First-principles data

TaAgAl2 (P4/mmm) by DFT-PBEsol => bulk elastic modulus 135 GPa
Ga2AlN2As (Imm2, no. 44) by SevenNet-0 (machine-learned potential) => bulk elastic modulus 84 GPa
Ni2Bi (Fd-3m, no. 227) by DFT-HSE06 => bulk elastic modulus 113 GPa
In3GaAl2Sb6 (Pmm2, no. 25) by PET-OMAD-S (machine-learned potential) => bulk elastic modulus 45 GPa